Simulation summary

Within r2SCAN+SOC, hole transport in orthorhombic YScO$_{3}$ (#73) is found to have a Seebeck coefficient at 900 K (doping 1e+18 per cm³) of 826 μV/K, a Seebeck coefficient at 900 K (doping 1e+19 per cm³) of 628 μV/K, a Seebeck coefficient at 900 K (doping 1e+20 per cm³) of 429 μV/K and a Seebeck coefficient at 900 K (doping 1e+21 per cm³) of 232 μV/K.
triclinic BaAg$_{2}$SnSeS$_{3}$ (#1) was studied in DFT-HSE06, where its electronic permittivity equals 5.97, its refractive index equals 2.44, its birefringence equals 0.218, its reflectance below the gap equals 0.176 and its electronic polarisability equals 30.3 Å³ per formula unit.